Calculated properties

Bi₂Se₄Sr in #74 by r2SCAN+rVV10 → ionisation energy of a hydrogen-like donor 2.2 meV, effective Bohr radius of a hydrogenic donor 55.4 angstrom, static relative permittivity εr screening a point charge 55.3